DFT results

| Crystal | Symmetry | Method | Remark | Result | observed |
|---|---|---|---|---|---|
| Ca2YF7 (calcium yttrium fluoride) | C2/c, monoclinic | r²SCAN | - | calculated direct gap Eg^dir 8.05 eV | - |
| Fe2CsO3Cl | R3m, rhombohedral | PBE | - | net spin moment 0.00 Bohr magnetons per atom | - |
| TiTeI | P2_1/m, monoclinic | r2SCAN+rVV10 | the magnetic order is undecided | net spin moment 0.33 Bohr magnetons per atom | - |
| δ-manganese(II) orthogermanate | - | r2SCAN+U+rVV10 | - | density 5.71 g/cm3; energy above the lowest-energy combination of other phases -8 meV per atom | density 5.69 g/cm³ (δ, Sr2PbO4 type, powder, X-ray density) |
| FeNiSi2 (iron nickel silicide) | Fm-3m, cubic | r²SCAN | - | density 6.53 g/cm3; cohesive energy Ec 4.87 eV per atom; N(EF) 0.23 per eV per atom | - |
| Ba2V3O9 (barium vanadium oxide) | P2_1, monoclinic | a study of an altermagnet's splitting in HSE06 (with r2SCAN+U's k-mesh correction) | from a coarse k-mesh | mean AM spin splitting at the HSE06 level 0.002 eV | - |
| barium fluosilicate (BaSiF6) | R-3m, rhombohedral | PBE | - | density 4.23 g/cm3; energy above the lowest-energy combination of other phases -90 meV per atom; cohesive energy Ec 5.19 eV per atom | density 4.279 g/cm³ (288 K) |
| lithium rhenate(VII) (LiReO4) | I-4, tetragonal | DD-r2SCANH with spin-orbit coupling | - | energy by which the lowest direct gap exceeds the band gap with the DD-r2SCANH functional 0.07 eV | - |
| intermetallic La2RhIr | Amm2, orthorhombic | r²SCAN | - | formation energy per atom -0.76 eV per atom | - |
| PbBiAs2 (lead bismuth arsenide) | R3m, rhombohedral | r²SCAN | - | volume 27.5 Å³/atom | - |
| MnCu2Sr2O2Se2 | I4/mmm, tetragonal | r²SCAN | - | volume 17.1 Å³/atom | - |
| Ca2PF | Pnma, orthorhombic | r²SCAN | - | volume 23.3 Å³/atom | - |